DFT results

r2SCAN gives YSc2Hf3N6 (C2/m) a density of electronic states g(E) within roughly 0.4 eV on either side of the Fermi level of 0.207 states/eV per atom.

HSE06 gives the Nb_Sn defect in cobalt distannide (CoSn2) (I4/mcm) (x_Nb = 6.25%) a density of electronic states g(E) within roughly 0.4 eV on either side of the Fermi level of 0.350 states/eV per atom.

vdW-DF3-opt1 predicts that a neutral O interstitial in RuRh7 (Fm-3m) (32-atom cell) has a density of electronic states g(E) within roughly 0.4 eV on either side of the Fermi level of 1.278 states/eV per atom.

HSE03 gives Pd substituting for Au in ZrAuCu (P-6m2) (16.7% Pd) a density of electronic states g(E) within roughly 0.4 eV on either side of the Fermi level of 0.609 states/eV per atom.